Formula, Symmetry, Theory, Formation energy [eV per atom]
orthorhombic In3AlSb3As, "Pmm2, orthorhombic", r2SCAN+SOC, -0.28
monoclinic CsBeCl3, "C2/m, monoclinic", r2SCAN, -1.99